First-principles data

Compound & Symmetry & Case & Method & Cubic forces at classical thermal displacements percent of harmonic & Four phonon percent of heat carrying phonons scattering & Tunnelling percent of conductivity \\
\hline
tetragonal BaSrMn2O5 & P4/mmm, #123 & for T = 600 K & r²SCAN+U & 23 & 10 & 9 \\